{"formula": "(101)-oriented CaCu₄Zn₂ surface", "sg": "I4/mmm", "case": "3.9 Å film", "xc": "r²SCAN+D4", "surface energy γ [J m-2]": 1.57}
{"formula": "(100)-oriented Zr₂TiO₆ surface", "sg": "P4₂/mnm", "case": "4.8 Å film", "xc": "LDA", "VBM depth below vacuum [eV]": 8.03}
{"formula": "InGa₃Al₄P₈", "sg": "R3m", "case": "neutral Ga on the Al site (Ga_Al) (site 2 of 4), 48-atom cell, from the pure elements", "xc": "HSE", "remark": "doubtful: it includes the strain energy of another functional's geometry", "energy of formation [eV]": 0.44}
{"formula": "(100)-oriented Mn₄Co₃Ni surface", "sg": "I4/mmm", "case": "6.0 Å film", "xc": "GGA-PBEsol", "surface energy γ [J m-2]": 2.62}
{"formula": "(100)-oriented HfTi₂Ge₂ surface", "sg": "P4/mbm", "case": "10.4 Å film", "xc": "HSE", "E_vac − EF [eV]": 3.97}
{"formula": "PtPdAuBi", "sg": "F4̄3m", "case": "Mg-on-Bi substitution (Mg_Bi), 1 in 8", "xc": "GGA-PBEsol", "DOS near EF (about ±0.4 eV) [states/eV per atom]": 0.437}
{"formula": "alpha′-Ag3In", "sg": "Pm-3m", "case": "Ga substituting for In, 1 in 8", "xc": "HSE", "energy of substitution [eV]": 0.28}
{"formula": "YbCu₄Al₈", "sg": "Immm", "case": "neutral Cu on the Al site (Cu_Al) (14-fold site), 26-atom cell, from the pure elements", "xc": "HSE", "remark": "doubtful: it includes the strain energy of another functional's geometry", "energy of formation [eV]": -0.19}
{"formula": "YGe", "sg": "C2/c", "xc": "SCAN+rVV10", "DOS near EF (about ±0.4 eV) [states/eV per atom]": 0.579}
{"formula": "SnSi4", "sg": "I-4m2", "case": "neutral Sn vacancy, 30-atom cell, Sn-rich", "xc": "r²SCAN", "energy of formation [eV]": 2.64}
{"formula": "Hf₄Zr₂CN₅", "sg": "C2/m", "xc": "GGA-PBEsol", "cell volume per atom [A^3/atom]": 11.7}
{"formula": "ZrSn₃S₄Se₄", "sg": "C2/m", "case": "As-on-S substitution (As_S) (next to 3 Sn), 1 in 8", "xc": "r²SCAN+SOC", "remark": "doubtful: it includes the strain energy of another functional's geometry", "energy of substitution [eV]": 1.63}
{"formula": "(101̄0)-oriented NbMoSi surface", "sg": "P6̄2m", "case": "17.9 Å film", "xc": "HSE", "E_vac − EF [eV]": 4.29}
{"formula": "Co₃CuAl₄", "sg": "P4/mmm", "case": "neutral vacancy on the Co sublattice (V_Co) (site 2 of 2), 32-atom cell, from the pure elements", "xc": "LAK", "remark": "doubtful: it includes the strain energy of another functional's geometry", "energy of formation [eV]": 1.09}
{"formula": "Cs₂AgCuBr₆", "sg": "I4/mmm", "xc": "HSE", "calculated smallest valence-to-conduction band gap at the same k-point [eV]": 0.854}
{"formula": "(112̄0)-oriented FeCo₆Pd surface", "sg": "P3m1", "case": "5.0 Å film", "xc": "HSE", "remark": "doubtful: the run may have ended in a false, metastable or unconverged electronic or spin state", "DOS near EF (about ±0.2 eV) [states/eV per atom]": 0.221, "spin polarisation near the Fermi level [%]": 17.73}